## SrZrF6 (strontium hexafluorozirconate) [P312, trigonal]
r2SCAN results
heat of formation: -4.1 eV atom⁻¹

## CdHgZn2S4 [P-42m]
PET-OMAD-S (machine-learned potential) results
heat of formation: -0.6 eV atom⁻¹

## Ag2CdSnSTe3 [Cm]
N12 results
heat of formation: -0.2 eV atom⁻¹

## Y2RuNi3 intermetallic [R-3m, rhombohedral]
r2SCAN results
heat of formation: -0.4 eV atom⁻¹

## SrCaAg2Cu2Si4 [C222]
PET-OMAD-S (machine-learned potential) results
heat of formation: -0.4 eV atom⁻¹

## magnesium lithium indium sulfide Mg2LiInS4 [I-42m, tetragonal]
MACE-MPA-0 (machine-learned potential) results
heat of formation: -1.2 eV atom⁻¹

## WAg intermetallic [P4/nmm, tetragonal]
HSE06 results
heat of formation: 0.5 eV atom⁻¹

## KGaO2 (potassium metagallate) [I-42d, tetragonal]
LDA results
heat of formation: -2.1 eV atom⁻¹